Calculated properties

We ran DFT-PBEsol on Cu2S in P43212, no. 96 (-0.5% uniaxial strain along [110]) and found that its strain energy E_s is 0.088 meV per atom and its applied uniaxial stress (σ > 0 for tension) is -0.401 GPa.
When a sheet of PdPtSe2S2 (+1.6% biaxial strain in its plane) is calculated with PET-MAD-S 1.6 (machine-learned potential), the strain energy E_s is 6.036 meV per atom and the mean in-plane stress (σ_xx + σ_yy)/2 (negative in compression) is 2.240 N/m.
When ordered Hf0.5Zr0.5GeO4 in P2, no. 3 (+1% biaxial strain in the (100) plane) is calculated with DFT-r2SCAN, the strain energy E_s is 1.541 meV per atom and the mean biaxial stress (tension positive) is 2.227 GPa.
When ZnCs2S2 in Ibam, no. 72 (+4.5% biaxial strain in the (001) plane) is calculated with PBE+D3(BJ), the strain energy E_s is 15.13 meV per atom and the mean biaxial stress (tension positive) is 1.460 GPa.
We ran MEAM (force field) on hcp Co in P63/mmc, no. 194 (+2.4% biaxial strain in the (0001) plane) and found that its strain energy E_s is 13.65 meV per atom and its mean biaxial stress (tension positive) is 7.858 GPa.
We ran DFT (LDA) on AuTeI in P21/c, no. 14 (-3% biaxial strain in the (010) plane) (remark: doubtful: it includes the strain energy of another functional's geometry) and found that its strain energy E_s is -0.230 meV per atom.
We ran DFT-r2SCAN on SbNb2AsO10 in Pm, no. 6 (+3.6% biaxial strain in the (001) plane) (remark: doubtful) and found that its strain energy E_s is 28.87 meV per atom.
When ordered Sn0.125Si0.375Ge0.5 in P-43m, no. 215 (+1% biaxial strain in the (001) plane) is calculated with DFT-PBEsol, the strain energy E_s is 1.702 meV per atom and the mean biaxial stress (tension positive) is 1.241 GPa.